crystal, space group, functional, result, measured
Pt2GeSiTe2, #4, r2SCAN+rVV10, net magnetization 0.0 μB per atom, -
Th2Co9Ni8, #166, r2SCAN, computed VBM–CBM gap 0.0 eV, -
Zr6CCl14, #64, r2SCAN+rVV10, net magnetization 0.0 μB per atom, -
KMnHCl2, #123, r2SCAN+U+rVV10, average volume per atom 20 Å3/atom, -
barium manganite (BaMnO3), #187, HSE06, computed VBM–CBM gap 3.5 eV, -
V2Pt3, #12, r2SCAN+D4, net magnetization 0.0 μB per atom, -
YCuSn, #156, r2SCAN, computed VBM–CBM gap 0.0 eV, -
BeAlCrO4, Pnma, r2SCAN+U, average volume per atom 9 Å3/atom, -
Ba2PdSi2O7, #113, r2SCAN, maximum local moment m_max 1.18 Bohr magnetons; J_s 0.12 T, -
Cs2MnBrCl4, #123, r2SCAN+U, average volume per atom 36 Å3/atom, -
MgHf, #221, r2SCAN, E_form 0.2 eV per atom, -
CrF2, Pbca, r2SCANh, maximum local moment m_max 3.12 Bohr magnetons; J_s 1.27 T; energy advantage of parallel spin alignment over the best alternative arrangement 1 meV per magnetic atom, "CrF2 (distorted rutile, P21/c): ordered moment = 4 μB (for Cr)"